At the HISS level, Na₂CsNbO₄ (sodium cesium niobium oxide) (space group No. 121) (-2% biaxial strain in the (001) plane) shows a calculated band gap Eg of 6.3 eV.
At the rVV10 level, Na₂HfI₆ (sodium hafnium iodide) (space group No. 148) shows a single-crystal elastic constant C13 of 8.52 GPa, a single-crystal elastic constant C33 of 24.42 GPa, a single-crystal elastic constant C44 of 7.55 GPa and an isotropic Poisson ratio (VRH) of 0.275.